Computed values

With HSEsol, we obtain for cubic Fe7Pd (space group Im-3m) a total magnetic moment per atom of 2.59 μ_B/atom.